Calculated properties

Cr_Cu in Cu2CdGeTe3Se (Cm, monoclinic) was studied in the study of a defect (r²SCAN+rVV10, against HSE06's band edges), where its energy of formation of the defect with the Fermi energy at the gap centre, in the growth limit that favours it equals 1.61 eV.

Al_Ge in monoclinic GeP was studied in the study of a defect (r²SCAN+rVV10, against HSE06's band edges), where its energy of formation of the defect with the Fermi energy at the gap centre, in the growth limit that favours it equals 0.50 eV.

Within the study of a defect (r²SCAN, against HSE06's band edges), interstitial Cl in La3ScO6 (R-3) is found to have an energy of formation of the defect with the Fermi energy at the gap centre, in the growth limit that favours it of 2.34 eV and a Cl_i formation energy (EF at midgap, elemental Cl reference) of 0.46 eV.

Within the study of a defect (r²SCAN, against HSE06's band edges), Ru_P in wurtzite-derived Mg2PN3 is found to have an energy of formation of the defect with the Fermi energy at the gap centre, in the growth limit that favours it of 3.32 eV.

Within the study of a defect (r²SCAN, against HSE06's band edges, with one trapped carrier's self-interaction removed), Al_i in Mg2ZnO3 (P-3m1, trigonal) is found to have an energy of formation of the defect with the Fermi energy at the gap centre, in the growth limit that favours it of 3.85 eV and a ΔEf of the interstitial (EF at mid-gap, μ of the pure element) of 0.26 eV.

Nb_Cu in ordered CuIn0.5Al0.5Te2 (I-4, tetragonal) was studied in the study of a defect (r²SCAN+rVV10, against HSE06's band edges), where its energy of formation of the defect with the Fermi energy at the gap centre, in the growth limit that favours it equals 3.01 eV.

Co_B in zinc-blende BP was studied in the study of a defect (r²SCAN, against HSE06's band edges), where its energy of formation of the defect with the Fermi energy at the gap centre, in the growth limit that favours it equals 2.75 eV.

Fe_i in beta-GaS was studied in the study of a defect (r²SCAN+rVV10, against HSE06's band edges), where its energy of formation of the defect with the Fermi energy at the gap centre, in the growth limit that favours it equals 1.95 eV and its ΔEf of the interstitial (EF at mid-gap, μ of the pure element) equals 1.92 eV.

Within the study of a defect (r²SCAN+rVV10, against HSE06's band edges), Co_Cu in Cu3Ga3Te4Se2 (C2, monoclinic) is found to have an energy of formation of the defect with the Fermi energy at the gap centre, in the growth limit that favours it of 0.35 eV.

P_i in ordered CuGa0.5Al0.5S2 (I-4, tetragonal) was studied in the study of a defect (r²SCAN, against HSE06's band edges), where its energy of formation of the defect with the Fermi energy at the gap centre, in the growth limit that favours it equals 3.26 eV and its ΔEf of the interstitial (EF at mid-gap, μ of the pure element) equals 3.22 eV.

Interstitial Al in monoclinic Lu2O3 (C2/m) was studied in the study of a defect (r²SCAN, against HSE06's band edges), where its energy of formation of the defect with the Fermi energy at the gap centre, in the growth limit that favours it equals 0.64 eV and its ΔEf of the interstitial (EF at mid-gap, μ of the pure element) equals 0.45 eV.

K_Ra in Ra2SiS4 (Pnma, orthorhombic) was studied in the study of a defect (r²SCAN, against HSE06's band edges, with one trapped carrier's self-interaction removed), where its energy of formation of the defect with the Fermi energy at the gap centre, in the growth limit that favours it equals -0.70 eV.

Zn_i in MgCd2Te3 (Cc, monoclinic) was studied in the study of a defect (r²SCAN+rVV10, against HSE06's band edges), where its energy of formation of the defect with the Fermi energy at the gap centre, in the growth limit that favours it equals 1.37 eV and its ΔEf of the interstitial (EF at mid-gap, μ of the pure element) equals 1.34 eV.

Within the study of a defect (r²SCAN, against HSE06's band edges), Co_Cu in Cu2ZnSiSe2S2 (C2, monoclinic) is found to have an energy of formation of the defect with the Fermi energy at the gap centre, in the growth limit that favours it of 1.10 eV.

Cl_i in MgB9N (R-3m, rhombohedral) was studied in the study of a defect (r²SCAN, against HSE06's band edges, with one trapped carrier's self-interaction removed), where its energy of formation of the defect with the Fermi energy at the gap centre, in the growth limit that favours it equals 7.69 eV and its ΔEf of the interstitial (EF at mid-gap, μ of the pure element) equals 5.46 eV.

Within the study of a defect (r²SCAN, against HSE06's band edges), V_O in cubic perovskite SrSiO3 is found to have an energy of formation of the defect with the Fermi energy at the gap centre, in the growth limit that favours it of -0.46 eV.